Simulation summary

1. potassium hafnium oxide K2HfO3 in Cmc2_1: r²SCAN electronic contribution to the dielectric constant 2.89
2. KIn(CO3)2 in Pbcn: r²SCAN electronic contribution to the dielectric constant 2.67, frequency of the softest optical mode at the Brillouin-zone center 45 cm-1, maximum phonon frequency ω_max at Γ (with NAC) 1593 cm-1